Simulation summary

HSE06 gives Sr4SeS3 (space group C2/m) an optical dielectric constant of 4.33, a real part of the refractive index of 2.08, a double refraction of 0.001, a normal-incidence reflectivity from ε∞ of 0.123 and an electronic polarizability of 28.1 Å³ per formula unit.
r²SCAN+U gives trirutile Ta2VO6 (at a temperature of 300 K) an a-axis phonon thermal conductivity κph of 10 W/mK, a b-axis lattice thermal conductivity of 10 W/mK and a c-axis lattice thermal conductivity of 8.5 W/mK.
r²SCAN+SOC gives mobile electrons in Ca2PdF6 (space group Cmce) (remark: The electrons are so heavy that they may hop rather than move in bands, which the calculation assumes) a thermopower at room temperature for a doping level of 1e+18 cm⁻³ of -827 μV K⁻¹, a thermopower at room temperature for a doping level of 1e+19 cm⁻³ of -628 μV K⁻¹, a thermopower at room temperature for a doping level of 1e+20 cm⁻³ of -430 μV K⁻¹ and a thermopower at room temperature for a doping level of 1e+21 cm⁻³ of -228 μV K⁻¹.
HSE06+SOC gives hole transport in caesium triborate (space group P2_12_12_1) (remark: The holes are so heavy that they may hop rather than move in bands, which the calculation assumes) a peak thermoelectric power factor per relaxation time at room temperature of 6.7 ×10¹⁰ W/(m K² s), a peak thermoelectric power factor per relaxation time at 600 K of 8.3 ×10¹⁰ W/(m K² s) and a peak thermoelectric power factor per relaxation time at 900 K of 8.0 ×10¹⁰ W/(m K² s).
r2SCAN predicts that zirconium pyroarsenate (space group C2/c) (at a temperature of 600 K) has a median mean free path of heat-carrying phonons of 14 nm, a median group velocity of heat-carrying phonons of 2.7 km/s and a median τ of heat-carrying phonons of 4.6 ps.
HSE06+SOC gives titanium triselenide (space group P2_1/m) an undoped Seebeck coefficient along the third-best conducting direction at room temperature of -630 μV K⁻¹, an undoped Seebeck coefficient along the third-best conducting direction at 600 K of -338 μV K⁻¹ and an undoped Seebeck coefficient along the third-best conducting direction at 900 K of -220 μV K⁻¹.
r2SCAN predicts that Ba2Ca(BO3)2 (space group C2/m) has a highest phonon frequency ω_max of 1330 1/cm, a highest LO phonon frequency at Γ of 1329 1/cm, an average phonon frequency of 443 1/cm, a Debye temperature from the first moment of the phonon density of states of 850 K, a largest phonon DOS gap of 259 1/cm and a ZPVE of 82.4 meV per atom.
r²SCAN+SOC predicts that niobium(IV) chloride (space group C2/m) (remark: The undoped crystal's own electrons and holes change the coefficient by 10 μV/K or more up to 10¹⁹ per cm³ at 900 K, and the second set's often at heavier doping and lower temperature too. Those values, of which some even have their sign reversed, hang on the gap, and on giving electrons and holes the same relaxation time. r2SCAN usually makes a gap too narrow. HSE06 gives these bands a gap of 2.02 eV; The holes are so heavy that they may hop rather than move in bands, which the calculation assumes) has an intrinsic carrier concentration ni at T = 900 K of 8.2e+17 cm⁻³.